{"formula": "one W atom on free-standing monolayer 1H-WSe2 with a vacancy of one W and three of its Se neighbours (cut from the upper face)", "xc": "RPBE on r²SCAN+rVV10 geometries", "remark": "the same calculation in r2SCAN+rVV10 missed its lab check", "E_sheet + E_free atom − E_sheet+atom at the most stable site [eV]": 8.25, "penetration transition-state energy vs. free atom [eV]": -6.68, "energy of the lowest-energy site referenced to the adatom on the pristine sheet [eV]": -7.67, "energy at the through-sheet saddle point with respect to an adatom on the defect-free sheet [eV]": -6.10}
{"formula": "zinc-blende Ge0.5Si0.5", "case": "carbon atom occupying a germanium lattice site, ordered cell, neutral defect density 1e20 cm⁻³", "xc": "PBEsol (partly with r²SCAN force constants) + T-matrix and Boltzmann transport", "remark": "the same calculation in r2SCAN missed its lab check; the real, disordered material conducts heat much less well", "average phonon-defect relaxation rate 1/τ at 0.5 THz, force-constant change only [ns⁻¹]": 0.0016, "average phonon-defect relaxation rate 1/τ at 1 THz, force-constant change only [ns⁻¹]": 0.035, "average phonon-defect relaxation rate 1/τ at 1.5 THz, force-constant change only [ns⁻¹]": 0.32, "average phonon-defect relaxation rate 1/τ at 2 THz, force-constant change only [ns⁻¹]": 2.7, "average phonon-defect relaxation rate 1/τ at 3 THz, force-constant change only [ns⁻¹]": 62, "average phonon-defect relaxation rate 1/τ at 4 THz, force-constant change only [ns⁻¹]": 71}
{"formula": "gas-phase dissociation ZrCpF → ZrF + Cp", "xc": "CCSD(T)//ωB97X-D3(BJ)", "remark": "not checked against measurements; a ground state's spin is unsure", "BDE at 0 K [eV]": 4.60}
{"formula": "β-trisilicon tetranitride", "case": "complex of a boron atom occupying a silicon lattice site and interstitial hydrogen, spin magnetic moments of 1 and 0 μB in charge states -1 and -2, respectively, metastable in charge state -2", "xc": "HSE06 + one-dimensional multiphonon theory", "remark": "one charge is never the lowest (negative U); it has rearranged away from the named sites; the pair isn't bound at some charges; one vibration describes it poorly; depends on where the coupling is taken; such values missed their lab check badly, and real capture can be far faster", "direct NMP electron capture cross section, 300 K, charge state -1 [cm²]": 4.6e-20, "direct NMP electron capture cross section, 150 K, charge state -1 [cm²]": 5.7e-21, "direct NMP electron capture cross section, 450 K, charge state -1 [cm²]": 1.5e-19, "electron capture coefficient C_n at room temperature by direct multiphonon capture, initial charge state -1 [cm³/s]": 6.4e-13, "activation energy of the electron capture cross-section near 300 K, charge state -1 [eV]": 0.07}
{"formula": "cobalt metal", "sg": "P6_3/mmc, #194", "case": "freestanding nanowire (growth direction [2-1-10], diameter 0.61 nm), 7-atom repeat unit, axial transport at 300 K", "xc": "r²SCAN on rescaled PBEsol geometries", "remark": "not checked against measurements", "ballistic Landauer conductance [G₀]": 5.40, "area-normalized ballistic conductance [×10¹⁵ S/m²]": 1.39, "ballistic conductance per area normalized to the bulk value": 1.31, "relative conductivity σ/σ_bulk (constant-τ approximation, same τ for both)": 1.49, "relative contribution of the majority spin channel to the total ballistic conductance [%]": 56}
{"formula": "body-centered cubic niobium metal", "case": "interstitial nitrogen, at the global minimum of its migration energy profile", "xc": "PBEsol", "remark": "this method missed its lab check", "relaxation volume ΔV_rel [Å³]": 7.7}
{"formula": "hcp ruthenium metal", "sg": "P6_3/mmc, #194", "case": "interstitial hydrogen diffusion, path: the lowest for long-range travel along one line", "xc": "r2SCAN", "remark": "the same calculation in PBEsol missed its lab check", "lowest principal value of the elastic dipole difference, saddle point minus orientation-averaged ground state (positive = expansive) [eV]": -0.8, "intermediate principal value of the saddle-point elastic dipole tensor relative to the orientation-averaged ground state (positive = expansive) [eV]": 3.6, "maximum eigenvalue of the elastic dipole difference P_saddle − ⟨P_gs⟩, with ⟨ ⟩ the average over orientations (positive = expansive) [eV]": 3.6}
{"formula": "5-atom Ru cluster on bare β-Mo2N(001)", "case": "most stable structure located, not reacted with the substrate", "xc": "r²SCAN+rVV10", "remark": "this method missed its lab check; the slab's magnetism may be an artefact", "per-atom energy with the bulk metal as zero [eV]": 1.25, "average energy per atom needed to remove all atoms of the cluster from the surface to vacuum as free atoms [eV]": 5.42}
{"formula": "low-density a-InGaZnO4 model with ρ = 5.24 g·cm⁻³", "case": "nearest metal to an H on metal at an O vacancy holding one H (charge -1; with two electrons trapped on metals)", "xc": "LAK ΔSCF on r²SCAN geometries", "remark": "not checked against measurements; a learned potential made the glass; some sites may ionize in a larger cell; some sites include a lasting rearrangement of the glass; most sites are probably less stable than at charge +1", "Ga 2p XPS BE shift variability between sites where the probed atom is Ga (1 SD, n = 15) [eV]": 0.28}
{"formula": "reaction Mo(CH2CHCH2)Cp(CO)2(g) + 18 N2O(g) → Mo(s) + 10 CO2(g) + 5 H2(g) + 18 N2(g)", "xc": "r²SCAN+rVV10//rev-vdW-DF2", "remark": "this method missed its lab check, putting depositions too far uphill", "ΔE_el for the reaction [eV]": -43.01, "free energy of reaction, ΔG_r, at 200 °C and a partial pressure of 1 bar for each gas [eV]": -53.89, "free energy of reaction, ΔG_r, at 300 °C and a partial pressure of 1 bar for each gas [eV]": -55.82, "free energy of reaction, ΔG_r, at 400 °C and a partial pressure of 1 bar for each gas [eV]": -57.78}
{"formula": "•Si≡(Ge,O,Si) dangling bond near the interface of the HfO2/SiO2/Si0.75Ge0.25(001) stack with the Si0.75Ge0.25 strained to Si", "case": "0.6 Å into the Si0.75Ge0.25 from interface 1, the upper (001) face of Si0.75Ge0.25 against SiO2, total charge 0, reaction: Si• + NH3 → Si-NH2 + H", "xc": "r²SCAN + transition-state theory with a kT/h prefactor", "remark": "one path at one site in one model; the bonds that change differ from those named; the released atom ends up bonded, not free; the products have a lower arrangement; not checked against measurements", "log10 k_r (s⁻¹, ZPE-corrected, T = 125 °C)": 10.8, "log10 k_r (s⁻¹, ZPE-corrected, T = 400 °C)": 11.9}
{"formula": "ionizing collision of an electron with a free InBr2I molecule producing InBrI + Br⁺ + 2e", "xc": "PBE0-D3(BJ)//ωB97X-D3(BJ)", "remark": "not checked against measurements", "thermodynamic energy threshold E_thr at 0 K [eV]": 14.84}